DFT results

At the r²SCAN+rVV10 level, the reaction Si-N + NH3 → Si-NH2 + H-N of one molecule with one Si-N bond in amorphous Si2N2O (at one 1.79 Å bond picked for a low transition state, with the attacked Si bonded to 4 N, and the leaving N to 3 Si at angles of 93° and 156° to the bond, before the molecule comes) (remark: a learned potential made the glass) shows a q_Bader(attacked Si) of 3.08 e and a partial charge (Bader) on the leaving N of -2.30 e. According to r²SCAN+rVV10, the reaction Si-CH3 + NH3 → Si-NH2 + CH4 of one molecule with one Si-CH3 bond in organosilicate glass (SiCOH) with CH3/Si = 2/3 (Si₂₇C₁₈O₄₅H₅₄ model) (at the saddle point for one representative bond, initial d(Si–C) = 1.84 Å, attacked Si bound to 3 O + 1 C, leaving C to 3 H + 1 Si, initial angles to the bond at C = 109°, 110°, 113°) (remark: the glass is a bond-switching model) has a q_Bader(attacked Si) of 3.19 e, a partial charge (Bader) on the leaving C of -0.58 e, a partial charge (Bader) on the molecule's N of -1.51 e and an AIM charge on the hydrogen atom being transferred of 0.37 e. At the r²SCAN+rVV10 level, the reaction Si-F + H2O → Si-OH + HF of one molecule with one Si-F bond in fluorine-doped silicate glass (SiOF) with 7 at% F (Si₃₆F₈O₆₈ supercell) (at one 1.58 Å bond picked as typical, with the attacked Si bonded to F at 1.58, O at 1.60, O at 1.61 and O at 1.61 Å, and the leaving F to 1 Si, before the molecule comes) (remark: the glass is a bond-switching model) shows a q_Bader(attacked Si) of 3.28 e and a partial charge (Bader) on the leaving F of -0.85 e. At the r²SCAN+rVV10 level, the reaction Si-H + H2 → Si-H + H2 of one molecule with one Si-H bond in Si₃₆N₂₂C₂₈H₅₄ model of a-SiCN:H at 39 at% H (at one 1.48 Å bond picked for a low transition state, with the attacked Si bonded to 1 H and 3 C, and the leaving H to 1 Si, before the molecule comes) (remark: the glass is a bond-switching model) shows a q_Bader(attacked Si) of 2.70 e and a partial charge (Bader) on the leaving H of -0.68 e. At the r²SCAN+rVV10 level, the reaction Si-N + HCl → Si-Cl + H-N of one molecule with one Si-N bond in SiOCN (amorphous, 11 at% H, model formula Si₄₀O₄₀N₁₈C₁₀H₁₄) (at one 1.81 Å bond picked as typical, with the attacked Si bonded to 2 O and 2 N, and the leaving N to 3 Si at angles of 106° and 127° to the bond, in the product) (remark: the glass is a bond-switching model) shows a q_Bader(attacked Si) of 3.13 e, a partial charge (Bader) on the leaving N of -2.02 e, a partial charge (Bader) on the molecule's Cl of -0.72 e and an AIM charge on the hydrogen atom being transferred of 0.47 e. At the r²SCAN+rVV10 level, the reaction Si-O + NH3 → Si-NH2 + H-O of one molecule with one Si-O bond in bond-switching model of amorphous SiO₂ at normal density (with the unreacted molecule near a typical 1.62 Å bond between the Si to be attacked (4 O neighbors) and the leaving O (2 Si neighbors, bond angle 157°)) (remark: the glass is a bond-switching model) shows a q_Bader(attacked Si) of 3.27 e, a partial charge (Bader) on the leaving O of -1.65 e, a partial charge (Bader) on the molecule's N of -1.20 e and an AIM charge on the hydrogen atom being transferred of 0.42 e. At the r²SCAN+rVV10 level, the reaction Si-H + HF → Si-F + H2 of one molecule with one Si-H bond in amorphous hydrogenated silicon nitride (SiN:H) with 20 atomic percent hydrogen (simulation cell Si₄₄N₆₂H₂₆) (at one 1.48 Å bond picked for a low transition state, with the attacked Si bonded to H at 1.48, N at 1.69, N at 1.72 and N at 1.78 Å, and the leaving H to 1 Si, at the transition state) (remark: the glass is a bond-switching model; other bonds change too) shows a q_Bader(attacked Si) of 3.04 e, a partial charge (Bader) on the leaving H of -0.48 e, a partial charge (Bader) on the molecule's F of -0.79 e and an AIM charge on the hydrogen atom being transferred of 0.42 e. According to r²SCAN+rVV10, the reaction Si-OH + HCl → Si-Cl + H2O of one molecule with one Si-OH bond in SiO₂ glass with six Si atoms per OH group (represented by Si₃₆O₇₅H₆) (at one 1.61 Å bond picked for a low transition state, with the attacked Si bonded to 4 O, and the leaving O to 1 H and 1 Si at an angle of 125° to the bond, with the molecule beside it, before it reacts) (remark: the glass is a bond-switching model) has a q_Bader(attacked Si) of 3.27 e, a partial charge (Bader) on the leaving O of -1.46 e, a partial charge (Bader) on the molecule's Cl of -0.36 e and an AIM charge on the hydrogen atom being transferred of 0.36 e. According to r²SCAN+rVV10, the reaction Si-H + NH3 → Si-NH2 + H2 of one molecule with one Si-H bond in hydrogenated amorphous silicon carbonitride (SiCN:H) with 21% H (modelled as Si46N32C26H28) (at one 1.49 Å bond picked for a low transition state, with the attacked Si bonded to 1 H and 3 N, and the leaving H to 1 Si, before the molecule comes) (remark: the glass is a bond-switching model) has a q_Bader(attacked Si) of 2.97 e and a partial charge (Bader) on the leaving H of -0.67 e. According to r²SCAN+rVV10, the reaction Si-CH3 + HF → Si-F + CH4 of one molecule with one Si-CH3 bond in a-SiC:H (42 at.% H, Si₄₀C₄₄H₆₀) (at one 1.89 Å bond picked for a low product, with the attacked Si bonded to 4 C, and the leaving C to 3 H and 1 Si at angles of 104°, 109° and 122° to the bond, at the transition state) (remark: the glass is a bond-switching model) has a q_Bader(attacked Si) of 2.72 e, a partial charge (Bader) on the leaving C of -0.47 e, a partial charge (Bader) on the molecule's F of -0.78 e and an AIM charge on the hydrogen atom being transferred of 0.37 e. At the r²SCAN+rVV10 level, the reaction Si-O + H2O → Si-OH + H-O of one molecule with one Si-O bond in hydrogen-free silicon oxycarbide glass with 9 atomic percent carbon (simulated as Si₄₂C₁₀O₆₄) (at one 1.68 Å bond picked for a low transition state and for a low product, with the attacked Si bonded to 3 O and 1 C, and the leaving O to 2 Si at an angle of 125° to the bond, at the transition state) (remark: the glass is a bond-switching model) shows a q_Bader(attacked Si) of 3.11 e, a partial charge (Bader) on the leaving O of -1.55 e, a partial charge (Bader) on the molecule's O of -1.38 e and an AIM charge on the hydrogen atom being transferred of 0.68 e. At the r²SCAN+rVV10 level, the reaction Si-O + HF → Si-F + H-O of one molecule with one Si-O bond in vitreous Si₄O₅N₂ (precursor complex at one typical site, r(Si–O) = 1.61 Å, first shell of attacked Si: 2 O + 2 N, of leaving O: 2 Si, θ(Si–O–Si) = 167°) (remark: a learned potential made the glass) shows a q_Bader(attacked Si) of 3.19 e, a partial charge (Bader) on the leaving O of -1.66 e, a partial charge (Bader) on the molecule's F of -0.80 e and an AIM charge on the hydrogen atom being transferred of 0.76 e.